First-principles data

According to r2SCAN+D3(BJ)-ATM, a BaPd2Sn2(1 0 0) slab (No. 129) (slab thickness = 4.7 Å) has an electron work function of 3.56 eV.

According to DFT-r2SCAN, the point defect Sc_W in WV2O6 (No. 136) (1 in every 4 substituted) has an a of 4.613 Å, a cell length c of 8.874 Å, a mean dopant-site bond length (CN = 6) of 2.086 Å and a relative change in volume per atom of -0.256 %.